Computed values

| crystal | space group | method | result |
|---|---|---|---|
| La4GeSi | C2/c | r2SCAN meta-GGA | electric field gradient V_zz at Ge 13.2 ×10²¹ V/m²; η_Q(Ge) 0.08; absolute value of the nuclear quadrupole coupling constant of germanium 62.4 MHz; max. NQR freq. (Ge) 10.4 MHz; electric field gradient V_zz at Si 2.38 ×10²¹ V/m²; η_Q(Si) 0.56 |
| AmBa2NaO6 | Fm-3m | r2SCAN meta-GGA | electric field gradient V_zz at Na 0.00 ×10²¹ V/m²; electric field gradient V_zz at Ba 0.00 ×10²¹ V/m²; electric field gradient V_zz at Am 0.00 ×10²¹ V/m²; electric field gradient V_zz at O 5.03 ×10²¹ V/m²; η_Q(O) 0.00; absolute value of the nuclear quadrupole coupling constant of oxygen 3.12 MHz |
| Zn11CoZr | C2/m | r2SCAN meta-GGA | electric field gradient V_zz at Zr -4.17 ×10²¹ V/m²; η_Q(Zr) 0.04; absolute value of the nuclear quadrupole coupling constant of zirconium 17.7 MHz; max. NQR freq. (Zr) 5.32 MHz; electric field gradient V_zz at Co 3.33 ×10²¹ V/m²; η_Q(Co) 0.39 |
| MnZrHf4Sb2 | I4/mcm | r2SCAN meta-GGA | electric field gradient V_zz at Sb 14.6 ×10²¹ V/m²; η_Q(Sb) 0.95; absolute value of the nuclear quadrupole coupling constant of antimony 191 MHz; max. NQR freq. (Sb) 51.0 MHz |